Simulation summary

At the PBE0-D3(BJ)//ωB97X-D3(BJ) level, CF<sub>3</sub>⁻ formation through loss of neutral NO in DEA to gaseous CF<sub>3</sub>NO (parent molecule: trifluoronitrosomethane) (remark: not checked against measurements) shows a 0 K thermochemical limit for the reaction of 0.07 eV. At the DFT-r2SCAN level, an In atom (bonded to 5 O and 1 H; to 5 O without the defect; 2.10 Å from the defect) at an O vacancy holding two H (charge 0; as two H on metals; the missing O was bonded to 3 In and 1 Zn; nearest metals In at 2.1 Å, In at 2.2 Å, Zn at 2.3 Å, In at 3.1 Å and In at 3.2 Å) in amorphous mixed oxide of indium, gallium and zinc in the atomic proportions 10:1:1 (remark: such values missed their lab check, which had only other elements; a learned potential made the glass) shows a ¹¹⁵In NMR quadrupolar coupling parameter C_Q of 192 MHz and an electric field gradient asymmetry parameter of 0.32. At the one-shot HSE06 on r2SCAN+rVV10 orbitals and geometries level, the 4-cation-layer rutile (P42/mnm) TiO<sub>2</sub>(110) slab in vacuum (2×1 slab, coverage of 4 HF per 38 Å² on each face) (remark: this method missed its lab check; some molecules are loosely bound and turn easily; sensitive to the arrangement of H; the k-mesh can miss a band edge) shows a depth of the bulk valence band maximum below the average of the two surface vacuum levels of 8.92 eV. According to r2SCAN+rVV10, a wurtzite-structured GaN(0001) thin film with boron-terminated TiB<sub>2</sub>(0001) top and bottom electrodes shorted together (8 cation planes thick, AlB2-type TiB2 strained to fit the film, abrupt single-domain model, at the interface that the polarization points away from) (remark: not checked against measurements; the electrode is strained by up to 5.2%) has an areal number density of film N to electrode B contacts of 11.4 per nm², a shortest contact distance between film N and electrode B atoms of 1.58 Å and an average contact length d<sub>avg</sub> from nitrogen in the film to boron in the electrode of 1.58 Å.